bare Si(111), with adatoms and rest atoms (2×2), surface Si atom (bonded to 3 Si, and to O of the adsorbate; 0.2 Å above the adsorbate-free surface's top heavy atom) beside reacted acetic acid (inserted into a surface Si-Si bond), coverage 0.65 per nm²; r2SCAN+rVV10 (remark: the real surface's full reconstruction is left out; other products may be lower); shortest bond length Si-Si 2.40 Å; longest bond length Si-Si 2.56 Å; bond length Si-O (to the adsorbate) 1.62 Å